[r2SCAN+U+rVV10] LiTlMn2Cl6 in C2/c: max. atomic-sphere spin moment ms = 4.32 μ_B, average spin splitting in the highest 1 eV of occupied states = 0.036 eV, average spin splitting in the lowest 1 eV of unoccupied states = 0.022 eV, E(best non-AM order) − E(best AM order) = -0.1 meV per magnetic atom